Task: estimate the r²SCAN result for a neutral vacant Au site (VAu) (site 1 of 4) in La3Au8Al3 (space group P-1, no. 2) (supercell of 28 atoms) (remark: doubtful: the result may have an error that comes from the set-up or the analysis).
Answer: mean outward shift of the defect site's first shell of neighbours -0.157 Å

Task: estimate the LDA result for a sheet of GaAlS3 (space group Cmc21) (1 layer).
Answer: electron affinity 4.1 eV

Task: estimate the r²SCAN result for Zn incorporated on the In sublattice (ZnIn) (11-fold site) in Pt2In3 (space group P-3m1, no. 164) (1/18 substitution).
Answer: density of states within about 0.4 eV of the Fermi level 0.231 states/eV per atom

Task: estimate the r²SCAN result for a neutral Kr interstitial defect (Kr_{i}) in Sn2GeTe4 (space group P-1, no. 2) (supercell of 35 atoms).
Answer: density of states within about 0.4 eV of the Fermi level 0.400 states/eV per atom